* rutile SnO2 [P42/mnm], vacancy of O, charge 0, atom: Sn with 5 O at 2.06 to 2.07 Å, 2.0 Å from the defect: r2SCAN ΔSCF (remark: such values missed their lab check, which had only other elements; less sure, as charge may have moved towards the hole) core-level Sn 3d binding-energy shift (relative to the perfect crystal) -0.27 eV, final-state (screening) part of the Sn 3d shift (relative to the perfect crystal) -0.60 eV
* isolated slab with 4 metal-atom layers built from bulk ferroelectric Pca21 HfO₂ in the (101) orientation, polar axis ∥ c, adsorbate-free: r2SCAN+rVV10 (remark: this method missed its lab check) change from the bulk in the spacing between cation layers 1 and 2 (counted from the polarization's positive face) -27.0 %, change from the bulk in the spacing between cation layers 2 and 3 (counted from the polarization's positive face) 16.8 %, change from the bulk in the spacing between cation layers 3 and 4 (counted from the polarization's positive face) -15.6 %
* Mo3 Si1 [Pm3̄n], Mo-site vacancy: PBEsol + dilute-defect thermodynamics (remark: not checked against measurements) effective formation energy at low temperature (stoichiometric crystal) 2.21 eV
* CoSi2 [Fm-3m], free-standing 1.23 nm thick (111) film, 12 atomic layers, both faces Si-terminated and cut 0.77 Å above the next Co layer, with 8.2 N atoms/nm² adsorbed in an ordered layer on the top face, 300 K, current along [10-1]: RPBE on rescaled r2SCAN geometries (remark: not checked against measurements) ballistic conductance per width (Fermi level shifted by -0.2 eV) 10.5 G₀/nm, ballistic conductance per width (Fermi level shifted by -0.1 eV) 10.7 G₀/nm, ballistic conductance per width (Fermi level shifted by +0.1 eV) 10.0 G₀/nm, ballistic conductance per width (Fermi level shifted by +0.2 eV) 8.93 G₀/nm
* gaseous OsH3, name: osmium trihydride: PBE0-D3(BJ)//ωB97X-D3(BJ) (remark: not checked against measurements; a ground state's spin is unsure) adiabatic electron affinity 1.07 eV, anion vertical detachment energy 1.81 eV
* amorphous-phase Ta₂O₅, one Ar atom, at the bottleneck of one simulation cell, within a ring of 5 Ta and 5 O, centered 1.9 Å from the nearest atom of the unperturbed glass, shortest contact Ar···O 2.65 Å: rev-vdW-DF2 on r2SCAN+rVV10 geometries (remark: not checked against measurements; a learned potential made the glass) barrier to permeation (highest point of the easiest path through the glass, relative to the free gas) 1.62 eV, barrier to diffusion (highest point of the easiest path through the glass, relative to the lowest site) 1.50 eV
* H₂O on GaN(0001) with 0.75 Cl per top Ga atom, molecular adsorption, coverage 0.95 nm⁻²: RPBE-D3//r2SCAN+rVV10 (remark: not checked against measurements; distant slab atoms move, so it may depend on the cell's size; the slab has an unscreened polarization field) adsorption energy (negative if bound) -0.69 eV
* rutile TiO2 with 1 Hf for Ti in 8 formula units, (110) film clamped to the lattice of SnO2, space group Cm: r2SCAN+rVV10 (remark: not checked against measurements; functionals give different space groups; for one orientation of the dopants) share of O in the valence band edge 1, share of Ti in the conduction band edge 0.92, share of O in the conduction band edge 0.06
* amorphous InGaZnO4, O atom (bonded to 3 In and 1 Ga; 2.81 Å from the defect) at an O vacancy holding one H (charge +1; as H on metal; the missing O was bonded to 3 In and 1 Ga; nearest metals Ga at 1.9 Å, In at 2.2 Å, In at 2.4 Å, In at 2.6 Å and Ga at 3.6 Å): HSE06 on r2SCAN geometries (remark: such values missed their lab check; a learned potential made the glass; the sign means little, as η is near 1) quadrupole coupling C_Q of ¹⁷O -2.52 MHz
* indium and niobium co-doped ZrO₂, monoclinic P21/c polymorph, 12.5% and 12.5% of cation sites respectively, cell and ions relaxed to zero stress, single Zr₂₄In₄Nb₄O₆₄ SQS cell: r2SCAN+rVV10 monoclinic angle 98.8 degrees, volume per cation site 34.77 Å³
* a-Si₃N₄ surface bearing 4.3 NH₂ groups and 4.3 NH groups per nm², reaction MeSO3H → CH3SO3* + H* (MeSO3H = methanesulfonic acid), supercell area 1.16 nm², p_gas = 10 Pa: transition-state theory on ωB97M-V//r2SCAN+rVV10 (remark: r2SCAN+rVV10 missed its lab check on sticking probabilities; its edge-sharing tetrahedra may be unusually reactive; no saddle was found; one patch of a glass that a learned potential made; the slab has a lower form) log10 of the forward rate per site in s⁻¹, ignoring the reverse reaction (250 °C) 4.4
* 5-layer stack of MoS2 in AbA BcB AbA BaB CbC stacking, stacking written from the bottom layer up, anion sites capitalized: optB86b-vdW (remark: not checked against measurements) spacing between the facing atomic planes of layers 1 and 2 (from the bottom) 3.037 Å, spacing between the facing atomic planes of layers 2 and 3 (from the bottom) 3.037 Å, spacing between the facing atomic planes of layers 3 and 4 (from the bottom) 3.059 Å, spacing between the facing atomic planes of layers 4 and 5 (from the bottom) 3.037 Å
* gaseous OsO4⁻, doublet, anion of: osmium tetroxide: ωB97X-D3(BJ) Os-O distance (center to ligand) 1.733 Å, smallest O-Os-O angle 106 degrees, largest O-Os-O angle 116 degrees
* alpha-quartz GeO₂ [P3₁21], B-on-Ge substitution, most stable geometry for each charge state: HSE06 (remark: the supercell may bias an open shell's anisotropy; not checked against measurements) transition level above the valence band top at a hydrostatic volume change of -1.5% (0/-1) 2.074 eV, transition level above the valence band top at a hydrostatic volume change of +1.5% (0/-1) 2.153 eV, transition level above the valence band top at -2% biaxial strain in the (001) plane (0/-1) 2.050 eV, transition level above the valence band top at +2% biaxial strain in the (001) plane (0/-1) 2.163 eV, transition level above the valence band top at -1% strain under uniaxial stress along [100] in the most favourable orientation (0/-1) 2.115 eV, transition level above the valence band top at +1% strain under uniaxial stress along [100] in the most favourable orientation (0/-1) 2.115 eV
* Pt1 Si1 Sr1 [P2₁3], geometry optimized at the r²SCAN level: PBEsol ballistic conductance per area (across the (001) plane) 0.175 ×10¹⁵ S/m², ballistic conductance per area (across the (110) plane) 0.187 ×10¹⁵ S/m², ballistic conductance per area (across the (111) plane) 0.194 ×10¹⁵ S/m²
* CCHCHO(a) → CCHCO(a) + H(a) on the Co(0001) facet: harmonic transition-state theory on RPBE//rev-vdW-DF2 log10 of the forward rate constant in s⁻¹ (200 °C) 6.4, log10 of the forward rate constant in s⁻¹ (300 °C) 7.5, log10 of the forward rate constant in s⁻¹ (400 °C) 8.3, log10 of the backward rate constant in s⁻¹ (300 °C, per site at unit coverages) 8.7